crystal, space group, case, theory, result
rhombohedral Bi8Se3 (10-11), R-3m, terminated by Bi over Bi and Se, r²SCAN+rVV10, direction-averaged surface stress (tensile positive) 0.3 N/m
rhombohedral Cd2SeTe (11-20), R3m, terminated by Cd2SeTe over Cd2SeTe, r²SCAN+rVV10, theoretical surface band gap 0.62 eV
wurtzite AlN, P63mc, Er on Al's site, r²SCAN with HSE06 band edges, "ZPL of the conduction-band-to-defect transition (initial charge state +1) 5.16 eV; relaxation energy E_rel (electron capture, initial charge +1) 0.63 eV; mean energy of the phonons coupled to electron capture by a center of charge +1 72 meV; Huang–Rhys factor S (lower bound, electron capture, q = +1) 8.7; classical electron capture barrier ΔE_b (initial charge +1) 8.17 eV; photoluminescence peak energy for radiative recombination of a conduction-band electron with the defect in charge state +1 4.53 eV"
orthorhombic BaO3Zr (0 1 0), Imma, "terminated by BaO over ZrO2, from the bulk band edges", HSE06, ionisation energy 4.66 eV
monoclinic Bi14Mo5O36, C2, H_i, DD-RSH-CAM, (0/1+) charge transition level above the VBM 3.18 eV; (0/1+) charge transition level below the CBM 1.14 eV
TiAl3-type InPd3 (1 0 1), -, terminated by Pd over Pd and In, r²SCAN, workfunction 4.62 eV
Ge3TeSe2, P3m1, N on Te's site, r²SCAN+rVV10 with HSE06 band edges, (1-/0) charge transition level above the VBM 0.00 eV; (1-/0) charge transition level below the CBM 0.69 eV
trigonal AsGaGeSe, P3m1, -, r²SCAN+rVV10, exfoliation energy 15.9 meV Å⁻²; E_exfol/atom 49 meV per atom; exfoliation energy from a more stable stacking 16.6 meV Å⁻²; vacuum level shift ΔE_vac across the layer 0.36 eV